{"formula": "hafnium(IV) silicate", "sg": "I4₁/amd", "case": "-1.5% uniaxial strain along [110]", "xc": "r²SCAN", "average Poisson strain [%]": 0.547}
{"formula": "ferroelectric LiTaO3", "sg": "R3c", "case": "-1% uniaxial strain along [1-100]", "xc": "HSE", "average Poisson strain [%]": 0.202}
{"formula": "In₅AlN₄P₂", "sg": "P3m1", "case": "-2% uniaxial strain along [11-20]", "xc": "r²SCAN", "average Poisson strain [%]": 0.671}
{"formula": "CdTeMoO₆", "sg": "P4̄2₁m", "case": "+3% uniaxial strain along [110]", "xc": "r2SCAN+rVV10", "average Poisson strain [%]": -0.847}
{"formula": "HgGeBi₂", "sg": "I4̄2d", "case": "-0.8% uniaxial strain along [110]", "xc": "r²SCAN", "average Poisson strain [%]": 0.280}
{"formula": "WNi₇", "sg": "P6̄m2", "case": "+3% uniaxial strain along [1-100]", "xc": "r²SCAN", "average Poisson strain [%]": -0.891}
{"formula": "Mo₆Co₇", "sg": "R3̄m", "case": "+2.4% uniaxial strain along [0001]", "xc": "r²SCAN", "average Poisson strain [%]": -0.658}
{"formula": "3R-copper(I) gallium oxide", "case": "-0.75% uniaxial strain along [11-20]", "xc": "HSE", "average Poisson strain [%]": 0.168}
{"formula": "Ti4AuC2As", "sg": "P-6m2", "case": "+3% uniaxial strain along [11-20]", "xc": "r²SCAN", "average Poisson strain [%]": -0.923}
{"formula": "BeMn₃Te₄", "sg": "P4̄m2", "case": "+0.75% uniaxial strain along [110]", "xc": "r²SCAN", "average Poisson strain [%]": -0.288}
{"formula": "CdZnO₂", "sg": "P3m1", "case": "-0.5% uniaxial strain along [1-100]", "xc": "r²SCAN", "average Poisson strain [%]": 0.186}
{"formula": "CaNiSn", "sg": "P4/nmm", "case": "-1% uniaxial strain along [001]", "xc": "r²SCAN", "average Poisson strain [%]": 0.235}
{"formula": "Y₃IrAl₃SnGe", "sg": "P6̄", "case": "-0.75% uniaxial strain along [11-20]", "xc": "r²SCAN", "average Poisson strain [%]": 0.181}
{"formula": "MnPd", "sg": "P4/mmm", "case": "+0.75% uniaxial strain along [001]", "xc": "GGA-PBEsol", "average Poisson strain [%]": -0.318}
{"formula": "PbGeSeO₆", "sg": "P312", "case": "-1.5% uniaxial strain along [0001]", "xc": "HSE", "average Poisson strain [%]": 0.252}
{"formula": "LiIn₅S₄Se₄", "sg": "P4̄2m", "case": "+1% uniaxial strain along [110]", "xc": "r²SCAN", "average Poisson strain [%]": -0.269}
{"formula": "SrPbZn₂O₂S₂", "sg": "P3m1", "case": "-2.4% uniaxial strain along [11-20]", "xc": "r2SCAN+rVV10", "average Poisson strain [%]": 0.806}
{"formula": "Fe2Co9Pd", "sg": "P3m1", "case": "+1% uniaxial strain along [0001]", "xc": "GGA-PBEsol", "average Poisson strain [%]": -0.222}
{"formula": "Mn₂GeSe₄", "sg": "I4̄2m", "case": "-2.4% uniaxial strain along [001]", "xc": "GGA-PBEsol", "average Poisson strain [%]": 1.514}
{"formula": "Ca₂Au₄Zn₃Ga", "sg": "P4̄m2", "case": "-3% uniaxial strain along [110]", "xc": "r²SCAN", "average Poisson strain [%]": 1.089}
{"formula": "Rb₂TiBrCl₅", "sg": "I4mm", "case": "+0.75% uniaxial strain along [110]", "xc": "HSE", "average Poisson strain [%]": -0.274}
{"formula": "Cu₃AgPb₂Te₆", "sg": "P1", "case": "+3% uniaxial strain along [001]", "xc": "r²SCAN", "average Poisson strain [%]": -1.049}
{"formula": "Ti₂SnS₃Se₃", "sg": "P3m1", "case": "-1.5% uniaxial strain along [1-100]", "xc": "r2SCAN+rVV10", "average Poisson strain [%]": 0.365}
{"formula": "Hf₄SnS₃Se₇", "sg": "P3m1", "case": "-0.8% uniaxial strain along [1-100]", "xc": "HSE06+D3", "average Poisson strain [%]": 0.137}